First-principles data

Q: What does r²SCAN give for the TaVAuC (0001) surface (space group P-3m1, No. 164)?
A: The vacuum work function is 4.6 eV.

Q: What does r²SCAN give for the (01-13) surface of Co7Ge2 (space group P-3m1)?
A: The vacuum work function is 4.8 eV.

Task: estimate the r²SCAN result for the LiPt2Zn (110) surface (space group Fm-3m, No. 225).
Answer: vacuum work function 4.5 eV

Q: What does r²SCAN give for the LiIrAl2 (111) surface (space group Fm-3m, No. 225)?
A: The vacuum work function is 3.4 eV.

Q: What does r2SCAN+rVV10 give for the (0001) surface of TiMoTe2S2 (space group R-3m)?
A: The vacuum work function is 4.9 eV.

Q: What does r²SCAN give for the (10-11) surface of Lu2Co3Ga (space group P63/mmc)?
A: The vacuum work function is 3.1 eV.

Task: estimate the PBEsol result for the MgPt4Sn (001) surface (space group I4/mmm, No. 139).
Answer: vacuum work function 4.0 eV

Task: estimate the r2SCAN+rVV10 result for the InSb2Se3S3 (0001) surface (space group P-31m, No. 162).
Answer: vacuum work function 5.7 eV

Q: What does r²SCAN give for the FeCoB (112) surface (space group P4/mbm, No. 127)?
A: The vacuum work function is 4.2 eV.

Task: estimate the r2SCAN+rVV10 result for the Y2Al2Si2As (01-15) surface (space group R-3m, No. 166).
Answer: vacuum work function 3.5 eV

Q: What does r²SCAN give for the (110) surface of MnCr2O6 (space group P42/mnm)?
A: The vacuum work function is 6.4 eV.

Task: estimate the r²SCAN result for the TaNiB (150) surface (space group Cmcm, No. 63) (no spin).
Answer: vacuum work function 4.7 eV

Q: What does r²SCAN give for the Ta2NbW2Re4 (112) surface (space group I4/mmm, No. 139)?
A: The vacuum work function is 4.5 eV.

Q: What does r²SCAN give for the Sr3Ca3RhPd2 (101) surface (space group Pnma, No. 62)?
A: The vacuum work function is 2.6 eV.

Q: What does PBEsol give for the Hf6Sn3C4 (0001) surface (space group P-6m2, No. 187)?
A: The vacuum work function is 5.0 eV.

Task: estimate the r²SCAN result for the TiW3 (015) surface (space group Immm, No. 71).
Answer: vacuum work function 4.1 eV

Q: What does PBEsol give for the ScHfOs2 (331) surface (space group Fm-3m, No. 225)?
A: The vacuum work function is 4.1 eV.

Q: What does r²SCAN give for the (10-17) surface of BaThS2 (space group R-3m)?
A: The vacuum work function is 2.5 eV.

Q: What does r²SCAN give for the YTaC2 (201) surface (space group Pnma, No. 62)?
A: The vacuum work function is 3.2 eV.

Q: What does r²SCAN give for the (110) face of titanium diboride (TiB2) (space group I41/amd, No. 141)?
A: The vacuum work function is 4.2 eV.
When TiB2 (P6/mmm) is measured, the work function is 4.1 eV (298 K).

Q: What does r2SCAN+rVV10 give for the KAc2Te3 (10-10) surface (space group P63/mmc, No. 194)?
A: The vacuum work function is 2.5 eV.

Q: What does r²SCAN give for the HfNb2C3 (103) surface (space group Immm, No. 71)?
A: The vacuum work function is 3.4 eV.

Task: estimate the r2SCAN+rVV10 result for the Li2Ca6NiCu3As6 (10-10) surface (space group P-62m, No. 189) (no spin).
Answer: vacuum work function 3.2 eV

Q: What does r²SCAN give for the TaNi4Be (116) surface (space group I4/mmm, No. 139) (no spin)?
A: The vacuum work function is 5.0 eV.